First-principles data

When an O atom (bonded to 3 In and 1 Ga; 3.20 Å from the defect) at interstitial H (charge -1; as a hydroxyl; nearest metals Zn at 2.5 Å, Ga at 2.5 Å, Zn at 2.5 Å, In at 2.6 Å and In at 2.8 Å) in a-InGaZnO (In:Ga:Zn = 3:1:1) is calculated with HSE06 on r2SCAN geometries (remark: such values missed their lab check; a learned potential made the glass; it may ionize in a larger cell; metals trap two of the electrons, and in HSE06 such forms are almost never as stable as charge +1; includes a lasting rearrangement of the glass), the quadrupole coupling C_Q of ¹⁷O is -2.57 MHz. When CH2CNC(a) → CHCNC(a) + H(a) on the Ru(10-15) facet is calculated with rev-vdW-DF2, the C-H distance in the transition state (breaking bond) is 1.54 Å, the magnitude of the transition state's imaginary frequency (rigid slab) is 836 cm-1, the net Bader charge on the adsorbate in the transition state is -0.99 e and the zero-point correction to the forward barrier is -0.16 eV. When gaseous Ta(NtBu)(NEt2)2⁺ (singlet, rearranged, cation of: (tert-butylimido)bis(diethylamido)tantalum) is calculated with ωB97X-D3(BJ), the zero-point energy is 11.102 eV. When the gas-phase reaction Ru(C6H6)(chd) → Ru(C6H6) + chd (chd: 1,3-cyclohexadiene) is calculated with r2SCAN-D4//PBE0-D3(BJ) (remark: not checked against measurements), the bond dissociation enthalpy at 298 K is 357.1 kJ/mol. When SiI2OCH(CH2N(CH3)2)(CH3) on Ni/Si-terminated NiSi(111) is calculated with rev-vdW-DF2 (remark: this method missed its lab check), the formation energy (against CH4(g), NH3(g), H2O(g), SiH4(g), HI(g) and H2(g)) is -0.01 eV. We ran PBE0-D3(BJ)//ωB97X-D3(BJ) on the gas-phase dissociative ionization e⁻ + Ta(OMe)4 → Ta(OMe)3 + OCH3⁺ (rearranged) + 2 e⁻ (remark: not checked against measurements) and found that its thermochemical threshold energy at 0 K is 11.14 eV. When an extra Co atom in amorphous TiO2 (charge +3, mean over cells) is calculated with r²SCAN (remark: a learned potential made the glass), the Bader charge of Co (at the start of migration) is 1.65 e, the net spin moment (at the start of migration) is 3.3 μB, the distance from Co to its nearest atom (at the start of migration) is 1.86 Å and the strain energy of the glass (at the start of migration) is 3.50 eV. When an extra La atom in amorphous SiO2 with one OH group to six Si (charge +1, mean over cells) is calculated with r²SCAN (remark: not checked against measurements; the glass is a bond-switching model; a saddle is unconfirmed; a lower path may be missing), the barrier to migrate 10 Å from its lowest site is 5.28 eV. When gaseous MoF4 is calculated with ωB97X-D3(BJ), the dipole moment is 0.02 D. When V_Ta in a-Ta50C25N25 (site-averaged) is calculated with RPBE on r2SCAN geometries (remark: not checked against measurements; a learned potential made the glass; sites were chosen for an easy hop of the host's atom), the formation energy (against bulk Ta) is 2.42 eV. When a Zn atom (bonded to 4 O; 3.26 Å from the defect) at an O vacancy holding one H (charge +1; as H on metal; the missing O was bonded to 1 Ga and 2 Zn; nearest metals Ga at 1.8 Å, Zn at 2.0 Å, Zn at 2.5 Å, Zn at 3.5 Å and Zn at 3.7 Å) in amorphous In-Ga-Zn oxide (In:Ga:Zn = 1:1:2) is calculated with LAK on r2SCAN geometries (remark: such values missed their lab check; a learned potential made the glass), the quadrupole coupling C_Q of ⁶⁷Zn is 14.7 MHz. We ran ωB97M-V//ωB97X-D3(BJ) on the gas-phase dissociation n-C3F7OCF=CF2⁻ → n-C3F7 + CF2CFO⁻ (parent molecule: perfluoro(propyl vinyl ether)) (remark: not checked against measurements) and found that its dissociation energy at 0 K is 0.57 eV. When C-site Ag (Ag_C) in 3C-silicon carbide (F-43m) is calculated with DD-RSH-CAM (remark: a further charge may be stable), the highest stable charge is 3 e and the lowest stable charge is 0.00 e. When the P interstitial (P_i) in cubic iridium (Ir) (Fm-3m) (1 bar P2 atmosphere, in the absence of compound formation) is calculated with RPBE on rescaled r2SCAN geometries (remark: not checked against measurements; the small cell strains the interstitial, raising its energy), the log10 of the solubility in P atoms per host atom (100 °C) is -37.7, the log10 of the solubility in P atoms per host atom (400 °C) is -23.2 and the log10 of the solubility in P atoms per host atom (800 °C) is -16.5. When an additional Rh atom dissolved in a-SiC:H (42% H) (EF − E_VBM = Eg/2) is calculated with DD-PBE0 on r2SCAN geometries (remark: not checked against measurements; the glass is a bond-switching model; no lower charge was tried), the most stable charge state is -1 e. When the reaction SiH2I2 → SiH2I* + I* on amorphous Si3N4, surface groups: 4.3 NH2/nm² + 4.3 NH/nm² (lateral cell area 1.16 nm², under 10 Pa of gas) is calculated with transition-state theory on r2SCAN+rVV10 (remark: this method missed its lab check on sticking probabilities; its edge-sharing tetrahedra may be unusually reactive; one patch of a glass that a learned potential made; the adsorbed molecule has a nearly broken bond; the product can fall back, so it assumes a further step that takes 1 s; the slab has a lower form; with estimated vibrations), the log10 of the net rate per site in s⁻¹, ignoring competing reactions (150 °C) is -3.8, the log10 of the net rate per site in s⁻¹, ignoring competing reactions (250 °C) is -6.0, the log10 of the net rate per site in s⁻¹, ignoring competing reactions (350 °C) is -7.5 and the log10 of the net rate per site in s⁻¹, ignoring competing reactions (450 °C) is -8.5.